First-principles data

Crystal  Space group  System  Theory  Ionization energy [eV]
Bi2S3  R-3m  free-standing 2D crystal, 1 layer  r2SCAN+D4  6.65
Zn5Se4Te (11-20)  R3m  4.0 Å film  LDA  5.83